crystal & symmetry & theory & result \\
\hline
Y2SiTe & I41/amd & DFT (r2SCAN) & density 5.03 g cm⁻³; decomposition energy ΔEd (compound minus competing phases) 61 meV/atom; cohesive energy (E_coh) 5.04 eV atom⁻¹; Fermi-level density of states 0.12 per eV per atom \\
Ca35TaN12Te18 (-111) & P1, #1 & r2SCAN+rVV10 & surface formation energy 0.83 J m⁻² \\
NaZr2(AsO4)3 (sodium zirconium arsenate) & R-3c, #167 & DFT (r2SCAN) & net spin moment 0.00 μB/atom \\
CsBiTe2 & R-3m & r2SCAN+rVV10 & net spin moment 0.00 μB/atom \\